First-principles data

## InAl4P4As (Imm2, #44)
PBEsol results
remark: doubtful
electron effective mass m*: 0.37 m_e

## Ru2Rh2Co3(11-20) (R3m, #160), 5.2 Å film
vdW-DF2 results
remark: doubtful: it includes the strain energy of another functional's geometry
γ_surf: 1.83 J/m^2

## Zr2Co2Al(010) (Immm, #71), 10.4 Å film
r2SCAN+rVV10 results
electronic DOS in a window of about ±0.2 eV centered on the Fermi energy: 0.748 states/eV per atom

## Ti2V2AlN3 (P6_3/mmc, #194), O substitutional on N (next to 6 Ti), 5.56% O
r2SCAN+D3(BJ)-ATM results
electronic DOS in a window of about ±0.4 eV centered on the Fermi energy: 0.530 states/eV per atom

## In2Al3P2As3 (Imm2, #44)
LDA results
theoretical max. energy gap near EF: 1.005 eV
theoretical energy gap between occupied and unoccupied states: 1.005 eV

## Ta2NbMo8 (C2/m, #12)
HSE06 results
electronic DOS in a window of about ±0.4 eV centered on the Fermi energy: 0.414 states/eV per atom

## Mg3IrAu2(101) (P4/mmm, #123), 15.0 Å film
PBEsol results
electronic DOS in a window of about ±0.2 eV centered on the Fermi energy: 0.411 states/eV per atom

## scheelite-type SrMoO4 (I41/a), Ir substituting for Sr, 1 in 4
HSE06 results
theoretical max. energy gap near EF: 2.219 eV
theoretical energy gap between occupied and unoccupied states: 2.219 eV
net μ_spin per cell: 1 μB
highest spin magnetic moment among all atomic sites: 0.614 μB

## MoPt6Ni5, (001) slab, about 11 Å thick ({110} on the underlying tetragonal axes)
LDA results
total magnetic moment per atom: 0.18 μB per atom

## Mg2InAl3O8 (C2/m, #12), Co substitutional on Al (4-fold site), 1 in 6
r2SCAN results
net μ_spin per cell: 4 μB
highest spin magnetic moment among all atomic sites: 3.007 μB

## HfLiAu3Hg (Cm)
HISS results
remark: doubtful: the cell and its end members may not have kept one structure
E_mix (ref. HfAu4Hg and HfLi4Hg, both C2/m): -137.3 meV per atom

## Pd7Ag2 (P-31m)
EAM (force field) results
average volume per atom: 15.1 A^3/atom

## VW2Cr3(110) (P4/mmm, #123), 4.2 Å film
PBEsol results
vacuum work function: 4.75 eV

## Mg2CdHgTe4 (Amm2, #38)
DD-RSH-CAM results
theoretical max. energy gap near EF: 1.904 eV
theoretical energy gap between occupied and unoccupied states: 1.904 eV

## Ti5Ni4Pd2Al (Imm2, #44)
EAM (force field) results
shear sound speed (polycrystalline): 2.208 km/s
elastic Debye temperature θD: 300.8 K

## TiNbPdZn (P4mm, #99)
HISS+SOC results
electronic DOS in a window of about ±0.2 eV centered on the Fermi energy: 0.545 states/eV per atom
mean Fermi velocity ⟨vF⟩: 2.964 10⁵ m/s